Simulation summary

Within HSE, LaScSe2 (11-20) (space group R-3m, #166) (4.0 Å slab) (remark: doubtful) is found to have a density of states within about 0.2 eV of the Fermi level of 0.583 states/eV per atom.
HfZrRuRh (space group F-43m, #216) was studied in HSE, where its density of states within about 0.2 eV of the Fermi level equals 0.664 states/eV per atom.
HfTi2V2N5 (110) (space group I4/mmm, #139) (6.3 Å slab) was studied in r²SCAN+SOC, where its density of states within about 0.2 eV of the Fermi level equals 0.648 states/eV per atom.
Within vdW-DF2, the (0001) surface of AuAl (space group P63/mcm) (7.1 Å film) (remark: doubtful) is found to have a density of states within about 0.2 eV of the Fermi level of 0.374 states/eV per atom.
A (100) film of Ta7Mo (about 9 Å thick ({110} on the underlying cubic axes), with Mn for the outermost Mo) was studied in SG4, where its density of states within about 0.2 eV of the Fermi level equals 1.123 states/eV per atom.
Ni3Cu (010) (space group C2/m, #12) (7.4 Å slab) was studied in HSE (remark: doubtful: the run may have ended in a false, metastable or unconverged electronic or spin state), where its density of states within about 0.2 eV of the Fermi level equals 0.208 states/eV per atom, its spin polarisation near the Fermi level equals 25.66 % and its largest spin moment on one atom equals 1.195 μB.
The (110) surface of W5Mo3 (space group P4/mmm) (4.4 Å film) was studied in r²SCAN+SOC (remark: doubtful), where its density of states within about 0.2 eV of the Fermi level equals 0.812 states/eV per atom.
Within DFT-LDA, Ta4NbW (space group P4/mmm, #123) is found to have a density of states within about 0.2 eV of the Fermi level of 1.148 states/eV per atom.
CuO2 (space group R-3m, #166) was studied in r²SCAN+D4, where its density of states within about 0.2 eV of the Fermi level equals 0.891 states/eV per atom and its mean Fermi velocity equals 2.262 10⁵ m/s.
A (110) film of LaCu2SnSb (about 9 Å thick ({100} on the underlying tetragonal axes), with Zn for the outermost Cu) was studied in GGA-PBEsol, where its density of states within about 0.2 eV of the Fermi level equals 0.283 states/eV per atom.
V5Cr4 (space group I4/mmm, #139) was studied in HSE, where its density of states within about 0.2 eV of the Fermi level equals 0.694 states/eV per atom.
The (100) surface of MnFeAl (space group P4/nmm) (7.0 Å film) was studied in r²SCAN, where its density of states within about 0.2 eV of the Fermi level equals 0.494 states/eV per atom, its spin polarisation near the Fermi level equals -25.57 % and its largest spin moment on one atom equals 4.057 μB.
YNiGa (010) (space group Pnma, #62) (6.4 Å slab) was studied in rev-vdW-DF2, where its density of states within about 0.2 eV of the Fermi level equals 0.936 states/eV per atom.
Within r²SCAN+SOC, RuGeSi (space group P4/nmm, #129) is found to have a density of states within about 0.2 eV of the Fermi level of 0.266 states/eV per atom.
Ti3Se4 (110) (space group C2/m, #12) (16.6 Å slab) was studied in r²SCAN, where its density of states within about 0.2 eV of the Fermi level equals 0.723 states/eV per atom.
Ba2SrPd (010) (space group Immm, #71) (6.1 Å slab) was studied in rev-vdW-DF2, where its density of states within about 0.2 eV of the Fermi level equals 0.786 states/eV per atom.
WRh3 (space group P63/mmc, #194) was studied in r²SCAN+SOC, where its density of states within about 0.2 eV of the Fermi level equals 0.733 states/eV per atom.
Within HSE, HfTiMo2N4 (010) (space group C2/m, #12) (5.8 Å slab) is found to have a density of states within about 0.2 eV of the Fermi level of 0.229 states/eV per atom.
AgCu4 (001) (space group C2/m, #12) (12.4 Å slab) was studied in rev-vdW-DF2 (remark: doubtful), where its density of states within about 0.2 eV of the Fermi level equals 0.337 states/eV per atom.
Within GGA-PBEsol, a (001)-oriented film of LuVO4 (slab thickness of about 8 Å, indexed in the ordered cell, O atoms nearest the surface replaced with Se) is found to have a density of states within about 0.2 eV of the Fermi level of 0.401 states/eV per atom, a spin polarisation near the Fermi level of 78.45 % and a largest spin moment on one atom of 0.805 μB.
GaGe2Bi (110) (space group I-42d, #122) (10.6 Å slab) was studied in TM, where its density of states within about 0.2 eV of the Fermi level equals 0.202 states/eV per atom.
V5Cr4Zn (space group P4/mmm, #123) was studied in GGA-PBEsol, where its density of states within about 0.2 eV of the Fermi level equals 0.872 states/eV per atom, its shear modulus (Hill average) equals 33.48 GPa, its Young's modulus (Hill average) equals 95.49 GPa, its elastic constant C11 equals 348.6 GPa, its elastic constant C12 equals 166.4 GPa and its elastic constant C13 equals 148.0 GPa.
CoCu2Al (11-20) (space group R3m, #160) (6.5 Å slab) was studied in GGA-PBEsol, where its density of states within about 0.2 eV of the Fermi level equals 0.687 states/eV per atom, its spin polarisation near the Fermi level equals -40.71 % and its largest spin moment on one atom equals 1.536 μB.
Within HSEsol, a 2D sheet of Ni5SnSe2 (space group I4/mmm, #139) (2-layer-thick film) is found to have a density of states within about 0.2 eV of the Fermi level of 0.407 states/eV per atom.
Within r²SCAN, the (100) surface of TaNb10 (space group C2/m) (16.2 Å film) is found to have a density of states within about 0.2 eV of the Fermi level of 1.300 states/eV per atom.
Within WC, IrPt2B2 (space group C2/m, #12) is found to have a density of states within about 0.2 eV of the Fermi level of 0.308 states/eV per atom.
Within HSE, Fe4Co4PtNi (010) (space group Amm2, #38) (3.6 Å slab) is found to have a density of states within about 0.2 eV of the Fermi level of 0.285 states/eV per atom, a spin polarisation near the Fermi level of 9.56 % and a largest spin moment on one atom of 3.391 μB.
RuRh3 (110) (space group P4/mmm, #123) (5.7 Å slab) was studied in GGA-PBEsol, where its density of states within about 0.2 eV of the Fermi level equals 1.445 states/eV per atom.
Within r²SCAN, HfRhAl (010) (space group Pnma, #62) (8.5 Å slab) is found to have a density of states within about 0.2 eV of the Fermi level of 0.528 states/eV per atom.
Within GGA-PBEsol, TiVWMn (110) (space group F-43m, #216) (6.4 Å slab) is found to have a density of states within about 0.2 eV of the Fermi level of 1.379 states/eV per atom.
Pt3TeS2Se3 (space group Cm) was studied in r²SCAN+D3(BJ), where its density of states within about 0.2 eV of the Fermi level equals 0.103 states/eV per atom.
A (110)-oriented film of MoNi2Zn (approximately 7 Å thick, with Ti on the outermost Mo sites) was studied in GGA-PBEsol, where its density of states within about 0.2 eV of the Fermi level equals 0.829 states/eV per atom.